Simulation summary

ordered Ge0.5Si2.5N4 [Pm], neutral nitrogen-site vacancy (site 7 of 8), 28-atom supercell / GGA-PBEsol / mean outward NN displacement Δr around the defect -0.082 Å / largest host-atom relaxation distance 0.140 Å
ordered Ga0.6Al0.4P [Cm], neutral phosphorus-site vacancy (site 2 of 5), 30-atom supercell / GGA-PBEsol / mean outward NN displacement Δr around the defect -0.235 Å / largest host-atom relaxation distance 0.331 Å
Hf2ZrNbO8 [Amm2], neutral oxygen-site vacancy (site 4 of 6), 24-atom supercell / GGA-PBEsol / mean outward NN displacement Δr around the defect -0.054 Å / largest host-atom relaxation distance 0.376 Å
Hf2Zr2CN3 [Imm2], neutral nitrogen-site vacancy (site 1 of 3), 32-atom supercell / GGA-PBEsol / mean outward NN displacement Δr around the defect 0.064 Å / largest host-atom relaxation distance 0.085 Å
ordered CdSe0.2Te0.8 [Cm], neutral tellurium-site vacancy (site 3 of 4), 30-atom supercell / r²SCAN / mean outward NN displacement Δr around the defect -0.419 Å / largest host-atom relaxation distance 0.865 Å
TiWO5 [Pmc21], neutral O vacancy (site 5 of 5), 28-atom cell / GGA-PBE / mean outward NN displacement Δr around the defect 0.473 Å / largest host-atom relaxation distance 0.710 Å
Mg3Zn4S6Se [P1], neutral magnesium-site vacancy (site 1 of 3), 28-atom supercell / GGA-PBEsol / mean outward NN displacement Δr around the defect -0.031 Å / largest host-atom relaxation distance 0.181 Å
MoGeSi [I4mm], neutral Si vacancy, 27-atom cell / GGA-PBEsol / mean outward NN displacement Δr around the defect -0.006 Å / largest host-atom relaxation distance 0.187 Å
Ca4In4SbAs3 [R3m], neutral As vacancy, 24-atom cell / GGA-PBEsol / mean outward NN displacement Δr around the defect 0.030 Å / largest host-atom relaxation distance 0.176 Å
MgCdZnO3 [P3m1], neutral cadmium-site vacancy (site 1 of 2), 36-atom supercell / r²SCAN / mean outward NN displacement Δr around the defect 0.057 Å / largest host-atom relaxation distance 0.102 Å
WMoAl10 [P312], neutral Al vacancy (site 5 of 5), 36-atom cell / GGA-PBE / mean outward NN displacement Δr around the defect -0.022 Å / largest host-atom relaxation distance 0.139 Å
ordered Al0.5Ga0.5N [P3m1], neutral aluminum antisite on the gallium site (site 2 of 2), 32-atom supercell / GGA-PBEsol / mean outward NN displacement Δr around the defect -0.042 Å / largest host-atom relaxation distance 0.052 Å
Zr5CN4 [R-3m], neutral zirconium-site vacancy (site 1 of 3), 30-atom supercell / GGA-PBEsol / mean outward NN displacement Δr around the defect 0.108 Å / largest host-atom relaxation distance 0.118 Å
MgZn3O4 [P3m1], neutral Mg vacancy, under -2% of biaxial strain in the (0001) plane, 32-atom cell / GGA-PBEsol / mean outward NN displacement Δr around the defect 0.168 Å / largest host-atom relaxation distance 0.189 Å
ordered PtS0.5SeTe0.5 [Cm], neutral tellurium-site vacancy, 36-atom supercell / GGA-PBEsol / mean outward NN displacement Δr around the defect -0.021 Å / largest host-atom relaxation distance 0.122 Å
IrPd2NiGe2 [P21/m], neutral palladium antisite on the germanium site (next to 3 Ir, 1 Ni and 5 Pd), 24-atom supercell / GGA-PBE / mean outward NN displacement Δr around the defect 0.073 Å / largest host-atom relaxation distance 0.473 Å
ZrTaSnSe6 [P3m1], neutral tin antisite on the zirconium site, 36-atom supercell / r²SCAN+D3(BJ) / mean outward NN displacement Δr around the defect 0.026 Å / largest host-atom relaxation distance 0.033 Å
CaMg2 [P63/mmc], neutral Ca vacancy, 36-atom cell / r²SCAN / mean outward NN displacement Δr around the defect 0.009 Å / largest host-atom relaxation distance 0.127 Å
ordered Ga0.5Al0.5Bi [P-4m2], neutral gallium-site vacancy, 32-atom supercell / GGA-PBE / mean outward NN displacement Δr around the defect -0.374 Å / largest host-atom relaxation distance 0.374 Å
spinel MnRh2O4, neutral rhodium-site vacancy, 28-atom supercell / r²SCAN / mean outward NN displacement Δr around the defect 0.184 Å / largest host-atom relaxation distance 0.240 Å
HfZr3TiN5 [R3m], neutral N vacancy (site 1 of 5), 40-atom cell / LDA / mean outward NN displacement Δr around the defect 0.037 Å / largest host-atom relaxation distance 0.038 Å
ordered Hf0.25Ti0.75N [R-3m], neutral hafnium-site vacancy, 32-atom supercell / r²SCAN / mean outward NN displacement Δr around the defect 0.070 Å / largest host-atom relaxation distance 0.089 Å
TaWSe4 [P-6m2], neutral tantalum-site vacancy, 24-atom supercell / PBE+D3(BJ) / mean outward NN displacement Δr around the defect 0.006 Å / largest host-atom relaxation distance 0.086 Å
Cd3HgZnSe5 [Cm], neutral Zn vacancy, 40-atom cell / r²SCAN / mean outward NN displacement Δr around the defect -0.088 Å / largest host-atom relaxation distance 0.373 Å
ordered Hf0.25Zr0.75O2 [P-4m2], neutral zirconium-site vacancy (site 1 of 2), 48-atom supercell / GGA-PBE / mean outward NN displacement Δr around the defect 0.104 Å / largest host-atom relaxation distance 0.188 Å
Mg3SSeTe [P3m1], neutral Mg vacancy (next to 1 Se and 3 Te), 54-atom cell / GGA-PBE / mean outward NN displacement Δr around the defect -0.265 Å / largest host-atom relaxation distance 0.363 Å
ordered Sc0.5Al0.5N [P-6m2], neutral aluminum-site vacancy, 48-atom supercell / LDA / mean outward NN displacement Δr around the defect 0.334 Å / largest host-atom relaxation distance 0.419 Å
MnFeTi2O6 [R3], neutral titanium-site vacancy (site 2 of 2), 40-atom supercell / GGA-PBEsol (remark: not the ground state) / mean outward NN displacement Δr around the defect 0.226 Å / largest host-atom relaxation distance 0.295 Å
InGa3AlSb5 [Imm2], neutral Sb vacancy (site 3 of 5), 30-atom cell / GGA-PBE / mean outward NN displacement Δr around the defect -0.041 Å / largest host-atom relaxation distance 0.902 Å
ordered W0.25Mo0.75Te2 [Pmm2], neutral tellurium-site vacancy (site 2 of 4), 24-atom supercell / rev-vdW-DF2 / mean outward NN displacement Δr around the defect -0.083 Å / largest host-atom relaxation distance 0.103 Å
In2Ga3AlP6 [P3m1], neutral indium antisite on the phosphorus site (site 5 of 6), 36-atom supercell / GGA-PBEsol / mean outward NN displacement Δr around the defect 0.222 Å / largest host-atom relaxation distance 0.247 Å
ordered Zr0.25Ti0.75O2 [Cm], neutral oxygen-site vacancy (site 2 of 8), 36-atom supercell / GGA-PBEsol / mean outward NN displacement Δr around the defect 0.036 Å / largest host-atom relaxation distance 0.272 Å